Computed values

With r²SCAN+rVV10 shifted to the HSE06 gap, we obtain for monoclinic PbBi2O4 in C2/m a refractive index at long wavelengths of 2.38, an electronic permittivity of 5.68, a refractive index at 589 nm of 2.52, a birefringence at long wavelengths of 0.132, a birefringence at 589 nm of 0.169 and a Abbe number of 13. Calculations on monoclinic La5O4(SeO3)2Br3 in C2/m with r²SCAN with spin–orbit coupling yield a valence spin splitting of 0.00 meV, a valence spin splitting coefficient α of 0.00 eV Å, a conduction spin splitting of 0.00 meV and a conduction spin splitting coefficient α of 0.00 eV Å. Calculations on La2V2N3 in C2/m with DFT-r2SCAN yield a mean Bader basin volume (La) of 20.9 Å³, a mean Bader basin volume (V) of 11.4 Å³ and a mean Bader basin volume (N) of 12.8 Å³. Calculations on hexagonal PuRu3B2 in P6/mmm with DFT-r2SCAN yield a states at the Fermi level per eV per atom of its element (Pu 6d) of 0.29, a states at the Fermi level per eV per atom of its element (Pu 5f) of 2.04, a states at the Fermi level per eV per atom of its element (Ru 4d) of 0.86 and a states at the Fermi level per eV per atom of its element (B 2p) of 0.13. Calculations on orthorhombic MgPt2Si in Cmcm with DFT-r2SCAN yield a states at the Fermi level of 0.22 per eV per atom. Calculations on tetragonal La2Pt4AgSi3 in P-4m2 with DFT-r2SCAN yield an interband ε2 (0.5 eV) of 60, an interband ε2 (0.75 eV) of 41, an interband ε2 (1 eV) of 31, an interband ε2 (1.25 eV) of 21, an interband ε2 (1.5 eV) of 17 and an interband ε2 (2 eV) of 12. Calculations on FrCaAlF6 in Imma with DFT-r2SCAN yield a field gradient Vzz (Fr) of -6.55 ×10²¹ V/m², a field gradient's asymmetry (Fr) of 0.23, a field gradient Vzz (Ca) of -2.22 ×10²¹ V/m², a field gradient's asymmetry (Ca) of 0.99, a quadrupole coupling size (Ca) of 2.19 MHz and a highest NQR line (Ca) of 0.419 MHz. With DFT-r2SCAN, we obtain for tetragonal Ca2Pt4AuGa3 in P-4m2 a formation energy of -0.85 eV/atom.